Computed values

Q: What does LAK on r2SCAN geometries give for a Ga atom (bonded to 4 O; 2.79 Å from the defect) at interstitial H (charge -1; as a hydroxyl; nearest metals Zn at 2.5 Å, Zn at 2.6 Å, In at 2.6 Å, In at 2.8 Å and Ga at 2.8 Å) in amorphous InGaZnO_x (In/Ga/Zn molar ratio 2/1/1) (remark: such values missed their lab check; a learned potential made the glass; metals trap two of the electrons, and in HSE06 such forms are almost never as stable as charge +1; includes a lasting rearrangement of the glass)?
A: The nuclear quadrupole coupling constant C_Q of ⁷¹Ga is 25.9 MHz.

Task: estimate the HSE06 on r2SCAN geometries result for a Ga atom (bonded to 5 O; to 4 O without the defect; 2.77 Å from the defect) at interstitial H (charge +1; as a hydroxyl; nearest metals Zn at 2.3 Å, Zn at 2.3 Å, Zn at 2.7 Å, Zn at 2.7 Å and Ga at 2.8 Å) in amorphous InGaZnO_x (In/Ga/Zn molar ratio 2/1/3) (remark: such values missed their lab check; a learned potential made the glass).
Answer: nuclear quadrupole coupling constant C_Q of ⁷¹Ga 13.3 MHz

Q: What does HSE06 on r2SCAN geometries give for a Ga atom (bonded to 4 O; 2.98 Å from the defect) at interstitial H (charge -1; as a hydroxyl; nearest metals Ga at 2.6 Å, Ga at 2.6 Å, Ga at 2.8 Å, Ga at 2.8 Å and Ga at 2.9 Å) in amorphous-phase Ga$_2$O$_3$ (remark: such values missed their lab check; a learned potential made the glass; metals trap two of the electrons, and in HSE06 such forms are almost never as stable as charge +1)?
A: The nuclear quadrupole coupling constant C_Q of ⁷¹Ga is -11.3 MHz.

Task: estimate the LAK on r2SCAN geometries result for a Ga atom (neighbours O at 1.79, 1.85, 1.86 and 1.88 Å; nearest metal Ga at 2.99 Å; 2.33 Å from the defect) at interstitial H (charge +1; as a hydroxyl; nearest metals Ga at 2.3 Å, Zn at 2.6 Å, Zn at 2.7 Å, Ga at 2.9 Å and In at 3.1 Å) in amorphous InGaZnO4 of low density (5.53 g/cm³) (remark: such values missed their lab check; a learned potential made the glass).
Answer: nuclear quadrupole coupling constant C_Q of ⁷¹Ga -18.5 MHz and asymmetry parameter η of the electric field gradient tensor 0.44

Q: What does DFT (r2SCAN) give for a Ga atom (bonded to 4 O; 3.48 Å from the defect) at interstitial H (charge -1; as H on metal; nearest metals Ga at 1.6 Å, Ga at 2.4 Å, Ga at 2.9 Å, Ga at 3.0 Å and Zn at 3.1 Å) in amorphous Ga-Zn oxide (Ga:Zn = 5:1) (remark: such values missed their lab check; a learned potential made the glass; usually not the lowest form at this charge)?
A: The nuclear quadrupole coupling constant C_Q of ⁷¹Ga is 14.5 MHz and the asymmetry parameter η of the electric field gradient tensor is 0.25.

Task: estimate the HSE06 on r2SCAN geometries result for a Ga atom (bonded to 4 O; 2.63 Å from the defect) at an O vacancy holding two H (charge 0; as two H on metals; the missing O was bonded to 1 In and 2 Ga; nearest metals Ga at 1.9 Å, In at 2.4 Å, In at 3.1 Å, Ga at 3.3 Å and Ga at 3.4 Å) in amorphous In-Ga-O with In:Ga = 1:2 (remark: such values missed their lab check; a learned potential made the glass; includes a lasting rearrangement of the glass).
Answer: nuclear quadrupole coupling constant C_Q of ⁷¹Ga -11.1 MHz

Q: What does DFT (r2SCAN) give for a Ga atom (bonded to 4 O; 3.99 Å from the defect) at interstitial H (charge +1; as a hydroxyl; nearest metals Ga at 2.4 Å, Ga at 2.4 Å, Ga at 2.9 Å, Ga at 3.1 Å and Ga at 3.7 Å) in amorphous Ga-Zn-O with Ga:Zn = 1:1 (remark: such values missed their lab check; a learned potential made the glass)?
A: The nuclear quadrupole coupling constant C_Q of ⁷¹Ga is 14.5 MHz and the asymmetry parameter η of the electric field gradient tensor is 0.47.

Task: estimate the HSE06 on r2SCAN geometries result for a Ga atom (with a share of the trapped electrons; neighbours O at 1.87, 1.90 and 1.91 Å; nearest metal In at 2.73 Å; 1.7 Å from the defect) at an O vacancy (charge 0; the missing O was bonded to 2 In, 1 Ga and 1 Zn; nearest metals In at 1.4 Å, Ga at 1.7 Å, Zn at 2.5 Å, In at 2.5 Å and In at 3.7 Å) in amorphous InGaZnO_x (In/Ga/Zn molar ratio 3/1/1) (remark: such values missed their lab check; a learned potential made the glass).
Answer: nuclear quadrupole coupling constant C_Q of ⁷¹Ga 12.0 MHz and asymmetry parameter η of the electric field gradient tensor 0.63

Q: What does LAK on r2SCAN geometries give for a Ga atom (bonded to 5 O; 2.91 Å from the defect) at interstitial H (charge +1; as a hydroxyl; nearest metals In at 2.6 Å, In at 2.7 Å, In at 2.8 Å, Ga at 2.9 Å and In at 3.5 Å) in amorphous In-Ga-O with In:Ga = 3:1 (remark: such values missed their lab check; a learned potential made the glass)?
A: The nuclear quadrupole coupling constant C_Q of ⁷¹Ga is -17.4 MHz.

Q: What does LAK on r2SCAN geometries give for a Ga atom (bonded to 4 O; 3.27 Å from the defect) at an O vacancy (charge +2; the missing O was bonded to 3 Ga; nearest metals Ga at 2.2 Å, Ga at 2.2 Å, Ga at 2.8 Å, Ga at 3.3 Å and Zn at 3.4 Å) in amorphous Ga-Zn-O with Ga:Zn = 2:1 (remark: such values missed their lab check; a learned potential made the glass; includes a lasting rearrangement of the glass)?
A: The nuclear quadrupole coupling constant C_Q of ⁷¹Ga is 19.1 MHz.

Q: What does LAK on r2SCAN geometries give for a Ga atom (bonded to 4 O; to 5 O without the defect; 3.62 Å from the defect) at an O vacancy holding two H (charge +2; as one H on metal and a hydroxyl; the missing O was bonded to 1 In and 2 Ga; nearest metals Ga at 1.8 Å, Ga at 1.9 Å, In at 2.4 Å, Ga at 3.4 Å and In at 3.8 Å) in amorphous In-Ga oxide (In:Ga = 1:1) (remark: such values missed their lab check; a learned potential made the glass)?
A: The nuclear quadrupole coupling constant C_Q of ⁷¹Ga is 13.8 MHz.

Task: estimate the LAK on r2SCAN geometries result for a Ga atom (bonded to 4 O; to 5 O without the defect; 2.37 Å from the defect) at an O vacancy holding one H (charge -1; as H on metal; the missing O was bonded to 1 In, 2 Ga and 1 Zn; nearest metals Zn at 1.8 Å, In at 2.2 Å, Ga at 2.4 Å, Ga at 3.1 Å and Zn at 3.4 Å) in amorphous InGaZnO_x (In/Ga/Zn molar ratio 1/2/1) (remark: such values missed their lab check; a learned potential made the glass; it may ionize in a larger cell; metals trap two of the electrons, and in HSE06 such forms are almost never as stable as charge +1).
Answer: nuclear quadrupole coupling constant C_Q of ⁷¹Ga 22.7 MHz

Q: What does HSE06 on r2SCAN geometries give for a Ga atom (neighbours O at 1.95, 1.96, 1.98 and 1.99 Å; H at 1.72 Å; nearest metal Ga at 3.00 Å; 1.72 Å from the defect) at an O vacancy holding one H (charge +1; as H on metal; the missing O was bonded to 3 Ga; nearest metals Ga at 1.9 Å, Ga at 2.1 Å, Ga at 2.3 Å, In at 3.0 Å and Ga at 3.4 Å) in amorphous In-Ga oxide (In:Ga = 1:5) (remark: such values missed their lab check; a learned potential made the glass)?
A: The nuclear quadrupole coupling constant C_Q of ⁷¹Ga is 17.3 MHz and the asymmetry parameter η of the electric field gradient tensor is 0.69.

Q: What does HSE06 on r2SCAN geometries give for a Ga atom (bonded to 4 O; 2.62 Å from the defect) at interstitial H (charge +1; as a hydroxyl; nearest metals Zn at 2.4 Å, Zn at 2.5 Å, In at 2.5 Å, Zn at 2.5 Å and Ga at 2.6 Å) in amorphous InGaZnO_x (In/Ga/Zn molar ratio 5/1/6) (remark: such values missed their lab check; a learned potential made the glass)?
A: The nuclear quadrupole coupling constant C_Q of ⁷¹Ga is 16.8 MHz.

Q: What does LAK on r2SCAN geometries give for a Ga atom (bonded to 4 O; 2.88 Å from the defect) at interstitial H (charge -1; as H on metal; nearest metals Ga at 1.6 Å, Zn at 1.8 Å, Zn at 2.8 Å, Ga at 2.9 Å and Ga at 2.9 Å) in amorphous Ga-Zn-O with Ga:Zn = 1:2 (remark: such values missed their lab check; a learned potential made the glass; usually not the lowest form at this charge; the sign means little, as η is near 1)?
A: The nuclear quadrupole coupling constant C_Q of ⁷¹Ga is -10.8 MHz.

Q: What does HSE06 on r2SCAN geometries give for a Ga atom (bonded to 4 O at 1.80 to 1.87 Å) in amorphous InGaZnO_x (In/Ga/Zn molar ratio 1/1/2) (sample 2, generated by quenching, no defect introduced) (remark: such values missed their lab check; a learned potential made the glass; the sign means little, as η is near 1)?
A: The nuclear quadrupole coupling constant C_Q of ⁷¹Ga is 13.3 MHz.

Task: estimate the LAK on r2SCAN geometries result for a Ga atom (bonded to 4 O; 3.42 Å from the defect) at an O vacancy (charge 0; the missing O was bonded to 3 Ga; nearest metals Ga at 1.4 Å, Ga at 1.6 Å, Ga at 2.1 Å, Ga at 2.8 Å and Ga at 3.4 Å) in amorphous InGaZnO_x (In/Ga/Zn molar ratio 1/4/1) (remark: such values missed their lab check; a learned potential made the glass).
Answer: nuclear quadrupole coupling constant C_Q of ⁷¹Ga -13.8 MHz

Q: What does r2SCAN with semicore states give for a Ga atom (bonded to 5 O at 1.86 to 2.09 Å) in amorphous InGaZnO_x (In/Ga/Zn molar ratio 5/1/3) (sample 3, generated by quenching, no defect introduced) (remark: such values missed their lab check; a learned potential made the glass)?
A: The nuclear quadrupole coupling constant C_Q of ⁷¹Ga is -27.2 MHz.

Task: estimate the DFT (r2SCAN) result for a Ga atom (bonded to 5 O; 2.65 Å from the defect) at interstitial H (charge +1; as a hydroxyl; nearest metals Zn at 2.3 Å, In at 2.6 Å, Ga at 2.7 Å, In at 2.7 Å and In at 2.9 Å) in amorphous InGaZnO_x (In/Ga/Zn molar ratio 4/1/1) (remark: such values missed their lab check; a learned potential made the glass; includes a lasting rearrangement of the glass).
Answer: nuclear quadrupole coupling constant C_Q of ⁷¹Ga -9.8 MHz and asymmetry parameter η of the electric field gradient tensor 0.47

Task: estimate the LAK on r2SCAN geometries result for a Ga atom (bonded to 4 O at 1.82 to 1.92 Å) in amorphous InGaZnO_x (In/Ga/Zn molar ratio 1/3/6) (sample 1, generated by quenching, no defect introduced) (remark: such values missed their lab check; a learned potential made the glass).
Answer: nuclear quadrupole coupling constant C_Q of ⁷¹Ga 26.6 MHz

Q: What does LAK on r2SCAN geometries give for a Ga atom (bonded to 4 O at 1.80 to 1.88 Å) (the lower in coupling of 2 such) in amorphous In-Ga-Zn oxide (In:Ga:Zn = 1:3:2) (defect-free, quenched sample 4) (remark: such values missed their lab check; a learned potential made the glass)?
A: The nuclear quadrupole coupling constant C_Q of ⁷¹Ga is -11.4 MHz.

Q: What does LAK on r2SCAN geometries give for a Ga atom (bonded to 4 O at 1.79 to 1.88 Å) in amorphous InGaZnO_x (In/Ga/Zn molar ratio 2/2/1) (sample 3, generated by quenching, no defect introduced) (remark: such values missed their lab check; a learned potential made the glass)?
A: The nuclear quadrupole coupling constant C_Q of ⁷¹Ga is -24.4 MHz.